Ru-Rh compound RuRh (P3̄m1) | optB88-vdW | calculated bandgap 0.00 eV
sphalerite-type cadmium selenide | GW (G0W0@PBEsol) | calculated bandgap 1.21 eV [observed: band gap 1.7 eV (zincblende, 300 K)]
SiGe (Pmma), -1% biaxial strain in the (001) plane | GGA-PBEsol | calculated bandgap 0.16 eV [observed: Si0.5Ge0.5 (alloy, amorphous): optical gap 1.45 eV (film, hydrogenated a-Si,Ge:H, about 50 at.% Ge, glow discharge, Tauc plot)]
alpha-AlF3 (R-3c) | GGA-PBEsol | calculated bandgap 7.70 eV [observed: band gap 11.0 eV (approximate value)]